Simulation summary

crystal  space group  case  theory  remark  result
the reaction CH3OH* → CH2OH* + H* on Rh(211) precovered with 1.7 (MeCp) per nm²  -  1.78 nm² cell  rev-vdW-DF2  this method missed its lab check on clean surfaces' barriers; the layer has a lower arrangement that the search missed; the clean surface's cell may differ in width  energy of the transition state less that on the clean surface, both relative to the gas 0.10 eV
cubic Al4 As1 Sb3  P-43m  P_As center, ordered alloy, elemental reference states for all atomic chemical potentials  HSE06  not checked against measurements  formation energy with Fermi level in mid gap -0.04 eV; most stable charge with Fermi level in mid gap 0.00 e; formation energy with Fermi level at valence band top (charge 0) -0.04 eV
amorphous In-Ga-O with In:Ga = 2:1  -  O atom (bonded to 4 In; 2.60 Å from the defect) at an O vacancy holding two H (charge +2; as one H on metal and a hydroxyl; the missing O was bonded to 4 In; nearest metals In at 2.1 Å, In at 2.2 Å, In at 2.5 Å, In at 2.6 Å and Ga at 3.6 Å)  HSE06 on r²SCAN geometries  such values missed their lab check; a learned potential made the glass  quadrupole coupling C_Q of ¹⁷O 4.06 MHz
β-Si3N4(0001) with NH2 at 6.0 × 10¹⁴ cm⁻² and NH at 6.0 × 10¹⁴ cm⁻²  -  reaction N-Zr(C5H5)(NMe2)2* + N2H4 → N-Zr(C5H5)(NMe2)(NHNH2)* + HNMe2 (co-reactant's ligand exchange; following N-H* + ZrCp(NMe2)3 → N-Zr(C5H5)(NMe2)2* + HNMe2; the grafted Zr is bonded to one NH of the surface), 1.50 nm² surface cell  r²SCAN+rVV10  -  zero-point correction to the activation barrier (from the adsorbed state) -0.12 eV; zero-point correction to the transition-state energy (relative to the separated reactants) -0.06 eV; zero-point correction to the adsorption energy before reaction 0.05 eV; zero-point correction to the reaction energy (from the separated reactants to the separated products) -0.01 eV
cubic Si (silicon)  Fd-3m  Ir substituting for Si at an undissociated 60° dislocation, Burgers vector 1/2⟨110⟩, line along ⟨110⟩, glide plane (111), core structure: glide set, with a 5/7 ring and its core atoms paired along the line, one defect per 15.4 Å of line  dielectric-dependent r²SCAN hybrid on r²SCAN geometries  the same calculation in r2SCAN missed its lab check  binding energy to the dislocation (positive if they attract, Fermi level at mid-gap, charge -1 at the core and +1 in the bulk) 1.08 eV
amorphous In-Zn-O with In:Zn = 1:3  -  O atom (bonded to 1 In and 3 Zn; 3.54 Å from the defect) at interstitial H (charge +1; as a hydroxyl; nearest metals Zn at 2.4 Å, Zn at 2.5 Å, In at 2.6 Å, In at 2.7 Å and In at 2.7 Å)  r2SCAN  not checked against measurements; a learned potential made the glass; without the cell's charged background, about 0.2 eV higher per unit of positive charge; with the core hole its sign may differ  initial-state O 1s binding-energy shift (relative to its element's mean in the defect-free film) -0.07 eV; initial-state O 1s binding-energy shift (relative to the same atom without the defect) -0.01 eV
ZrCl4 on (1×1)-H/Co(0001), H at fcc sites  -  molecularly adsorbed at 1.19 per nm²  rev-vdW-DF2  not checked against measurements  adsorption energy (negative if bound) -0.41 eV
the gas-phase reaction RhF3 + SiH4 → RhHF2 + SiH3F  -  -  CCSD(T)//ωB97M-V  not checked against measurements; the program warned about an electronic state; a large T1 diagnostic; the reactants first form a complex; oxidative addition wasn't searched  activation enthalpy at 298 K (one step, from separated reactants) -54.5 kJ/mol
clean monoclinic HfO2(-111) surface  -  surface Hf atom (bonded to 6 O, and to F of the adsorbate; 0.9 Å below the adsorbate-free surface's top heavy atom) beside intact adsorbed ClF3, surface concentration Γ = 0.76 nm⁻²  HSE06 ΔSCF on r²SCAN+rVV10 geometries  its lab check passed, but had no case like this; its calibration, in a metal, may not carry over; at best metastable, as a reacted form is lower; less sure for a transition metal in a compound  core-level Hf 4f7/2 binding energy (from the vacuum level of the adsorbate-free surface, calibrated to one measured line) 21.52 eV
intermediate of the gas-phase ligand exchange Cu(acac)2 + SiCl4 → Cu(acac)Cl + SiCl3OC(CH3)(CHC(CH3)(O))  -  doublet, with both the old and the new bonds; acac: acetylacetonate  PW6B95-D3(BJ)//ωB97X-D3(BJ)  not checked against measurements  enthalpy at 298 K relative to the separated reactants 23.7 kJ/mol
pristine MgO(100)  -  ordered monolayer of the carboxylic acid C11H5F17O2 (R-COOH → RCOO* + H*, R = 1H,1H,2H,2H-perfluorodecyl, H* on a surface anion), coverage 3.79 molecules nm⁻², 2 per surface cell  r²SCAN+rVV10 on rev-vdW-DF2 geometries  this kind of calculation missed its lab check; such changes were mostly too negative  change in work function on coating (the step in the vacuum level, with no band bending) 2.93 eV
reaction CH3CH(CH2)CH3* → CH3C(CH2)CH3* + H* on Al-terminated θ-CuAl2(001) precovered with 2.7 (Cp) per nm²  -  1.83 nm² surface supercell  RPBE//rev-vdW-DF2  the layer rearranges into a higher form than its reference, and a lower one may exist  activation barrier from the adsorbed reactant 1.42 eV; reverse activation barrier from the separately adsorbed products 1.65 eV
added Co atom in a-MgAl2O4  -  q = 0, average of the lowest-energy sites of the cells  r2SCAN  not checked against measurements; a learned potential made the glass  solution energy (against bulk Co) 3.09 eV; solution energy (against a free Co atom) -1.54 eV
monoclinic gallia  -  Ca_Ga-V_Ga pair, Ga sites with 4 O ligands, mean bond length 1.84 Å, and 6 O ligands, mean bond length 2.00 Å, net spin moment 1 μB when the charge is +1 and 2 μB when it is 0  DD-r²SCAN  the same atoms are lower as another defect; the spin is unsure; may be a broken-symmetry spin state; such values missed their lab check  relaxation energy (charge +1, from the geometry of charge 0) 1.37 eV; Huang Rhys factor (charge +1, from the geometry of charge 0) 35; effective phonon energy (charge +1, along the +1/0 configuration coordinate) 35 meV; relaxation energy (charge 0, from the geometry of charge +1) 1.42 eV; Huang Rhys factor (charge 0, from the geometry of charge +1) 33; effective phonon energy (charge 0, along the +1/0 configuration coordinate) 38 meV
sapphire (aluminium oxide)  -  Cl_O-Ge_Al pair, charge +1, spin 1/2, about C1 symmetry, nucleus: O with 1 Ge at 1.83 Å and 3 Al at 1.85 to 2.02 Å, 1.83 Å from the atom with the most spin  PBEsol on HSE06 geometries  this charge is never the stable one; the sign means little, as η is near 1  quadrupole coupling eQVzz/h of ¹⁷O -2.68 MHz
penetration of atomic oxygen into the silicon-terminated (110) surface of Mo3Si  -  O_ads → O_sub for the weakest-bound of 7 adatoms per cell (10.3 atoms nm⁻²), minimum-energy sites, subsurface site taken within the first 2.15 Å, coadsorbates staying on the surface  r²SCAN+rVV10 + harmonic transition-state theory on rescaled rev-vdW-DF2 geometries and vibrations  not checked against measurements  log10 of the rate constant in s⁻¹ (200 °C) -11.5; log10 of the rate constant in s⁻¹ (300 °C) -7.2; log10 of the rate constant in s⁻¹ (400 °C) -4.2
gaseous HfF2Cl  -  name: chlorodifluorohafnium  binary-encounter-Bethe (BEB) theory on G0W0 levels//ωB97X-D3(BJ)  not checked against measurements  electron-impact ionization rate coefficient (Maxwellian electrons, kT = 2 eV) 3.1e-16 m³/s; electron-impact ionization rate coefficient (Maxwellian electrons, kT = 3 eV) 2.1e-15 m³/s; electron-impact ionization rate coefficient (Maxwellian electrons, kT = 5 eV) 1.3e-14 m³/s; electron-impact ionization rate coefficient (Maxwellian electrons, kT = 10 eV) 6.5e-14 m³/s
outward diffusion of Si at the N-terminated ε-TaN(10-11) surface  -  silicon at 1.2 atoms/nm², subsurface-to-surface, from the lowest-energy site 2.15–4.3 Å deep to the lowest-energy surface site  BEEF-vdW on rescaled rev-vdW-DF2 geometries  not checked against measurements; a host atom moved far off its site; metastable, as a structure with a displaced host atom lies over 1 eV lower; the saddle leads to a state with a displaced host atom; not the effective barrier, as the route passes a lower minimum that would trap the atom  energy of the saddle point relative to the starting site (without zero-point energy) 0.46 eV
wurtzite GaN  P63mc  Mn on Ga's site next to a vacancy of N, net spin 5 μB at charge 0 and 4 μB at charge -1  DD-r²SCAN  such values missed their lab check  relaxation energy (charge 0, from the geometry of charge -1) 0.74 eV; Huang Rhys factor (charge 0, from the geometry of charge -1) 26; effective phonon energy (charge 0, along the 0/-1 configuration coordinate) 24 meV; relaxation energy (charge -1, from the geometry of charge 0) 0.72 eV; Huang Rhys factor (charge -1, from the geometry of charge 0) 24; effective phonon energy (charge -1, along the 0/-1 configuration coordinate) 26 meV
α-cristobalite SiO2(101) with 4.9 Si-H per nm²  -  O atom (in C2H5O2; bonded to H and C; donating an H bond to O) of reacted acetic acid (turned into C2H5O2 (with H from the slab, on Si)), coverage 0.61 per nm²  HSE06 ΔSCF on r²SCAN+rVV10 geometries  its lab check passed, but had no case like this; other products may be lower  core-level O 1s binding energy (from the vacuum level of the adsorbate-free surface, calibrated to one measured line) 538.36 eV; core-level O 1s binding-energy shift (relative to the substrate's own line) 0.73 eV
bare Ru(0001)  -  band of the Ru-W stretch of W bonded to four F and three Ru (mixed with the Ru-F stretch of F bonded to Ru and W; one mode per cell) at the reacting site after the step WF5* → WF4* + F* (earlier: WF6 dissociates at its bond to F), 1.0 nm² cell  rev-vdW-DF2  such values missed their lab check in r2SCAN+rVV10; the product may have lower forms  harmonic wavenumber 286 cm-1
tetragonal IrO2 (iridium dioxide)  P4_2/mnm  interstitial I diffusion, fastest diffusion direction [001], 1 bar I2, dilute limit assumed, compound formation neglected  RPBE + harmonic transition-state theory on rescaled r²SCAN geometries and vibrations  not checked against measurements; the small cell strains the interstitial, raising its energy; in at least one functional the barrier is too small to resolve; reaching this path from the most stable site may cost more  log10 of the permeability in atoms/(m s) (100 °C) -103.6; log10 of the permeability in atoms/(m s) (400 °C) -50.0; log10 of the permeability in atoms/(m s) (800 °C) -25.1
amorphous Ga-Zn-O with Ga:Zn = 1:2  -  11 non-hydroxyl O atoms (those within 4 Å of the defect) at interstitial H (charge -1; as a hydroxyl; nearest metals Ga at 2.4 Å, Ga at 2.6 Å, Zn at 2.6 Å, Zn at 2.8 Å and Zn at 3.0 Å)  r2SCAN  not checked against measurements; a learned potential made the glass; metals trap two of the electrons, and in HSE06 such forms are almost never as stable as charge +1; without the cell's charged background, about 0.2 eV higher per unit of positive charge  mean initial-state O 1s binding-energy shift (relative to the same atoms without the defect) -0.01 eV
a 4-atom Zn cluster on bare InP(110)  -  lowest form found, unreacted with the surface  HSE06+D3(BJ)//r²SCAN+rVV10  the same calculation in r2SCAN+rVV10 missed its lab check; the intact adatom is only metastable; the flat form isn't level  binding energy per atom against isolated adatoms (positive if bound) -0.03 eV
wurtzite AlN with Sr on 12.5% of the cation sites and Sn on 12.5% of the cation sites  -  stress-free, one quasi-random Al36Sr6Sn6N48 cell, uniform polarization reversal through the layered hexagonal structure  HSE06 on r²SCAN+rVV10 geometries  -  calculated band gap (at the transition state) 2.5 eV
AlN(10-10), with one NH2 on each top Al and one H on each top N  -  Cl atom (bonded to Si; accepting 2 H bonds from N; one of 2 alike) of intact adsorbed SiCl4, coverage 1.08 per nm²  r²SCAN+rVV10  -  bond length Cl-Si 2.23 Å; shortest hydrogen-bond length from H to its acceptor (accepted from N) 2.52 Å; height above the adsorbate-free surface's top heavy atom 1.3 Å
4H-silicon carbide  -  B_Si-F_C pair, 4H polytype, charge +1, spin 1/2, on the hexagonal site of Si and the quasi-cubic site of C, about C1 symmetry, nucleus: Si with 1 F at 1.83 Å and 3 C at 1.83 to 1.85 Å, 3.47 Å from the atom with the most spin  PBEsol on HSE06 geometries  this charge is never the stable one  net spin on the atom (in its Voronoi cell) 0.042 electrons
monoclinic WO3 (tungstic oxide)  P2_1/c  Au_W center  r2SCAN  this charge state isn't settled  distance from the Au atom to its nearest neighbour, O (charge +1) 1.93 Å; displacement of the Au atom from the lattice site (charge +1) 0.76 Å
amorphous Ga-Zn-O with Ga:Zn = 5:1  -  O atom (bonded to 1 Ga and 3 Zn; 3.79 Å from the defect) at an O vacancy with one H 3.9 Å away (charge -1; as H on metal; the missing O was bonded to 2 Ga and 2 Zn; the metals nearest to the vacant site are Ga at 1.4 Å, Ga at 1.7 Å, Ga at 2.1 Å, Ga at 3.0 Å and Ga at 3.6 Å)  r2SCAN  such values missed their lab check; a learned potential made the glass; metals trap two of the electrons  quadrupole coupling C_Q of ¹⁷O -2.81 MHz; field-gradient asymmetry η 0.41
B occupying a lattice site of Ge with additional H near the interface between a film of GeO2 and its Ge(001) substrate  -  distance from interface 1 into the Ge: 3.6 Å  r2SCAN  one site in one model; one charge is only metastable; the same calculation in HSE06 missed its lab check  transition level above valence band of Ge (-1/-2) 0.41 eV
Ir(111)-(2×2) with 0.25 ML of O in fcc sites  -  surface Ir atom (bonded to 9 Ir, and to S of the adsorbate; 1.0 Å below the adsorbate-free surface's top heavy atom) beside intact adsorbed SOCl2, surface concentration Γ = 0.98 nm⁻²  r²SCAN on r²SCAN+rVV10 geometries  at best metastable, as a reacted form is lower  Bader charge of Ir (ground state) -0.03 e; Bader charge of Ir (with the core hole, counting its charge) -0.18 e
a-Al2O3/a-SiO2 interface with a nearby oxygen vacancy  -  2.6 Å into the amorphous Al2O3 from interface 1, total charge 0, reaction: the O vacancy + H2 → 2 H on its cations  HSE06 + transition-state theory with a kT/h prefactor  one path at one site in one model; not checked against measurements  log10 of the zero-point-corrected forward rate per second (at 125 °C) 9.4; log10 of the zero-point-corrected forward rate per second (at 400 °C) 11.1; log10 of the zero-point-corrected reverse rate per second (at 125 °C) -16.4; log10 of the zero-point-corrected reverse rate per second (at 400 °C) -4.2